DFT results

Task: estimate the HSE result for SnZr2N [P6_3/mmc].
Answer: calculated band gap Eg 0.00 eV

Q: What does r²SCAN give for Zn2SrCl2F4 [Cm]?
A: The V/N is 17.2 Å3/atom.

Task: estimate the HSE result for InPd [Pm-3m] (remark: without LO-TO splitting).
Answer: highest optical phonon frequency at Γ 139 cm⁻¹

Q: What does r²SCAN give for ZnHg2Cd2Se5 [Cm]?
A: The minimum first-shell coordination distance d_min of Cd is 2.645 Å and the longest Cd–X distance (X = first-shell neighbor) is 2.661 Å.